According to HSE06, N substituting for C (site 1 of 3) in Ta4Nb2C3 in P3m1 (1 in 12) has a substitution energy E_sub of -0.64 eV.
According to r2SCAN, Au substituting for Mg in Mg2Ag5Cu in Pbam (1 in 8) has a substitution energy E_sub of 0.23 eV.